r²SCAN+D4 predicts that boron fluoride oxide in Pmn2$_1$, #31 (orbitals: B F O) has an O p-projected share of the lowest unoccupied states of the isolated monolayer of 1 %.

r²SCAN+rVV10 gives InOI in Pmmn (orbitals: I In O) an O p-projected share of the lowest unoccupied states of the isolated monolayer of 1 %.

r²SCAN+D4 gives aluminum chloride oxide in Pmmn, #59 (orbitals: Al Cl O) an O p-projected share of the lowest unoccupied states of the isolated monolayer of 0.0 %.